Calculated properties

gaseous SiEt2⁻, doublet, anion of: diethylsilicon | ωB97X-D3(BJ) | E_ZPE: 3.506 eV